Simulation summary

CaIn2Sb (P4/mmm) / sX-LDA (remark: doubtful) / average electron speed at the Fermi level: 7.720 10⁵ m/s
L12 Pd3V, (001)-plane biaxial strain: +1%, cell clamped out of plane / WC (remark: doubtful) / average electron speed at the Fermi level: 2.062 10⁵ m/s
CdPd (Pm-3m, No. 221) / MS2 (remark: doubtful) / average electron speed at the Fermi level: 7.957 10⁵ m/s
SnCe (Pm-3m, No. 221) / DFT-PBEsol / average electron speed at the Fermi level: 1.090 10⁵ m/s / spin polarisation near the Fermi level: 69.53 % / max. atomic spin moment m_s: 0.944 μ_B
In (P6_3/mmc, No. 194) / DFT-r2SCAN (remark: doubtful) / average electron speed at the Fermi level: 13.70 10⁵ m/s
GaPt2Sc (P4/mmm, No. 123) / DFT-HSE06 (remark: doubtful) / average electron speed at the Fermi level: 9.884 10⁵ m/s
CV2 (P-3m1, No. 164), ε_biax = -1% in the (11-20) plane / DFT-HSE06 / average electron speed at the Fermi level: 2.874 10⁵ m/s / energy difference ΔE with respect to the unstrained lattice: 3.225 meV/atom / direction-averaged in-plane stress σ_ip (positive for tension): -5.033 GPa
ZnCa (Cmcm, No. 63), +1.2% [100]/[010] shear strain / DFT-r2SCAN (remark: doubtful) / average electron speed at the Fermi level: 4.942 10⁵ m/s